Simulation summary

F at the symmetric tilt GB in hcp Ru with boundary plane (11-22) and tilt axis [1-100] (areal solute density 1.06 atoms/nm²) was studied in RPBE (remark: the same calculation in r2SCAN missed its lab check), where its strongest-binding-site segregation energy, relative to the most stable site in bulk Ru (negative if bound) equals -0.93 eV.